Simulation summary

According to HSE, Y3SbO6 (I213) has a volume of 15.1 Å³/atom.
At the r²SCAN level, CaSiTeO6(10-13) (P6322) (remark: may be polar) shows a surface energy of 1.31 J/m2.
At the r²SCAN level, Mo6Sc2O21 (R-3) shows a density of 3.55 g/cm³, an energy above competing phases of 60 meV/atom and a cohesive energy of 5.86 eV/atom.
According to HSE06+D3, MgCsAs (P4/nmm) has a formation energy of -0.84 eV/atom.